Simulation summary

r²SCAN with semicore states predicts that an O atom (bonded to 2 Ga and 1 Zn at 1.83 to 1.90 Å) in a-InGaZnO (In:Ga:Zn = 1:2:1) (defect-free, quenched sample 4) (remark: such values missed their lab check; a learned potential made the glass) has a quadrupole coupling C_Q of ¹⁷O of 5.58 MHz.

HSE06 on r²SCAN geometries gives an O atom (bonded to 1 In and 2 Ga; 3.81 Å from the defect) at interstitial H (charge -1; as a hydroxyl; nearest metals Ga at 2.3 Å, Ga at 2.5 Å, In at 2.7 Å, In at 2.9 Å and Ga at 2.9 Å) in a-InGaZnO$_4$ (cooling rate 3 K/ps) (remark: such values missed their lab check; a learned potential made the glass; it may ionize in a larger cell; metals trap two of the electrons, and in HSE06 such forms are almost never as stable as charge +1; includes a lasting rearrangement of the glass) a quadrupole coupling C_Q of ¹⁷O of 6.02 MHz.

HSE06 on r²SCAN geometries gives an O atom (bonded to 1 In and 2 Ga; 3.93 Å from the defect) at an O vacancy holding one H (charge +1; as H on metal; the missing O was bonded to 3 In and 1 Zn; nearest metals In at 1.9 Å, In at 2.2 Å, In at 2.3 Å, Ga at 3.5 Å and Zn at 3.5 Å) in a-InGaZnO (In:Ga:Zn = 2:1:1) (remark: such values missed their lab check; a learned potential made the glass; includes a lasting rearrangement of the glass) a quadrupole coupling C_Q of ¹⁷O of 5.93 MHz.

r2SCAN meta-GGA gives an O atom (bonded to 2 Ga and 1 Zn; 2.79 Å from the defect) at interstitial H (charge +1; as a hydroxyl; nearest metals Ga at 2.5 Å, Zn at 2.6 Å, Ga at 2.8 Å, Ga at 3.4 Å and Zn at 3.5 Å) in non-crystalline Ga-Zn oxide of metal composition Ga:Zn = 5:1 (remark: such values missed their lab check; a learned potential made the glass; includes a lasting rearrangement of the glass) a quadrupole coupling C_Q of ¹⁷O of 5.98 MHz and a field-gradient asymmetry η of 0.71.

LAK on r²SCAN geometries predicts that an O atom (bonded to 3 In and 1 Ga at 2.10 to 2.17 Å) in a-InGaZnO (In:Ga:Zn = 10:1:1) (defect-free, quenched sample 2) (remark: such values missed their lab check; a learned potential made the glass) has a quadrupole coupling C_Q of ¹⁷O of 2.05 MHz.

LAK on r²SCAN geometries gives an O atom (bonded to 2 In and 2 Ga; to 1 In and 2 Ga without the defect; 3.50 Å from the defect) at an O vacancy (charge +2; the missing O was bonded to 1 In and 2 Ga; nearest metals Ga at 2.0 Å, Ga at 2.1 Å, In at 2.2 Å, Ga at 3.2 Å and In at 3.2 Å) in amorphous In-Ga oxide (In:Ga = 3:1) (remark: such values missed their lab check; a learned potential made the glass) a quadrupole coupling C_Q of ¹⁷O of -2.61 MHz.

LAK on r²SCAN geometries predicts that an O atom (bonded to 2 In and 2 Zn; 2.81 Å from the defect) at interstitial H (charge +1; as a hydroxyl; nearest metals In at 2.5 Å, In at 2.6 Å, Zn at 2.7 Å, In at 2.8 Å and Zn at 2.8 Å) in a-InGaZnO (In:Ga:Zn = 1:1:2) (remark: such values missed their lab check; a learned potential made the glass) has a quadrupole coupling C_Q of ¹⁷O of -2.81 MHz.

LAK on r²SCAN geometries gives an O atom (bonded to 2 In and 1 Ga; 2.97 Å from the defect) at interstitial H (charge -1; as H on metal; nearest metals In at 1.7 Å, Ga at 2.5 Å, Ga at 2.6 Å, Ga at 3.3 Å and Ga at 3.3 Å) in a-InGaZnO (In:Ga:Zn = 2:2:1) (remark: such values missed their lab check; a learned potential made the glass; the structure isn't a minimum in HSE06; usually not the lowest form at this charge) a quadrupole coupling C_Q of ¹⁷O of 4.51 MHz.